adsorbate-free W(110) against model SiOCH (methylated a-SiO2, 2.8 Si-bound CH3 and 1.4 OH per square nanometre), initial uptake of bis(ethylcyclopentadienyl)ruthenium after the inhibitor bis(dimethylamino)dimethylsilane (100 Pa; a full layer wherever it stays), precursor partial pressure 10 Pa by transition-state theory on rev-vdW-DF2//r²SCAN+rVV10 (no better than guessing on published processes) (remark: this method missed its lab check on sticking probabilities; first steps on ideal surfaces, not a film's selectivity; one patch of a glass that a learned potential made; the slab may have a lower form; this approach missed its lab check on selectivity; uptake on SiOCH may be too high; uptake on W(110) may be too high) => lg of the substrate-to-substrate uptake rate ratio, W(110) divided by SiOCH, T = 150 °C 14.9, lg of the substrate-to-substrate uptake rate ratio, W(110) divided by SiOCH, T = 250 °C 10.9, lg of the substrate-to-substrate uptake rate ratio, W(110) divided by SiOCH, T = 350 °C 8.3